First-principles data

CuGaI2Br2 in #12 by PBE+D3(BJ) -> mean distance from Br to its 3 nearest neighbours 2.697 Å, mean distance from I to its 3 nearest neighbours 2.742 Å
Ca4I5Br3 in #8 by DFT-r2SCAN -> mean distance from Br to its 3 nearest neighbours 2.939 Å, mean distance from I to its 3 nearest neighbours 3.130 Å